| Formula | System | Theory | Remark | Pseudocubic short-axis length [Å] | b_pc (a_pc ≤ b_pc ≤ c_pc) [Å] | Length of the longest pseudocubic cell edge [Å] |
|---|---|---|---|---|---|---|
| antipolar Pbca phase of ZrO2 with 6.25% C substitution on the cation sublattice | fully relaxed, single Zr30C2O64 SQS | DFT (r2SCAN) | not checked against measurements | 5.063 | 5.105 | 5.259 |
| tetragonal (P42/nmc) Hf0.5Zr0.5O2 co-doped with 12.5 at.% Y and 12.5 at.% Ta (cation basis) | fully relaxed, single Hf12Zr12Y4Ta4O64 SQS | hybrid DFT (HSE06) | not checked against measurements | 5.098 | 5.109 | 5.193 |
| charge-compensated Zn-doped tetragonal Hf0.5Zr0.5O2 (P42/nmc) with Zn on 6.25% of cation sites and vacancies on 3.12% of O sites | fully relaxed, single Hf15Zr15Zn2O62 SQS | r²SCAN+rVV10 | not checked against measurements | 5.064 | 5.071 | 5.158 |
| monoclinic P21/c HfO2 | film constrained in plane to the (011) net of the polar phase, biaxially strained by 0%, in its own energetically favored orientation | DFT (LDA) | not checked against measurements | 5.040 | 5.182 | 5.330 |
| t-phase (P42/nmc) HfO2 with Y dopants on 6.25% of cation sites and both compensating (1.56%) and uncompensated (1.56%) vacancies on the O sublattice | fully relaxed, single Hf30Y2O62 SQS | DFT (PBEsol) | not checked against measurements; the tetragonal cell is distorted, and is tetragonal only on average | 5.072 | 5.075 | 5.152 |
| (La,Al):HfO2, tetragonal P42/nmc, 6.25% La plus 6.25% Al cation-site substitution with compensating vacancies on 3.12% of O sites | fully relaxed, single Hf28La2Al2O62 SQS | hybrid DFT (HSE06) | not checked against measurements; the tetragonal cell is distorted, and is tetragonal only on average | 5.091 | 5.102 | 5.163 |
| Mg-doped antipolar orthorhombic Pbca HfO2 with 9.38% Mg on the cation sites and 4.69% charge-compensating O vacancies on the O sites | fully relaxed, single Hf29Mg3O61 SQS | DFT (LDA) | not checked against measurements | 4.963 | 5.037 | 5.124 |
| monoclinic P21/c Hf0.5Zr0.5O2 co-doped with Sc (12.5%) and Nb (12.5%) on the cation sublattice | fully relaxed, single Hf12Zr12Sc4Nb4O64 SQS | DFT (r2SCAN) | not checked against measurements | 5.106 | 5.177 | 5.291 |